With PBEsol, we obtain for W<sub>3</sub>Ge<sub>2</sub>Si<sub>4</sub> [I4/mmm] (+1.5% (001) biaxial strain) an out-of-plane strain normal to (001) of -0.555 %.
Calculations on beta-CsPbI<sub>3</sub> (-2% (001) biaxial strain) with PBE yield an out-of-plane strain normal to (001) of 1.019 %.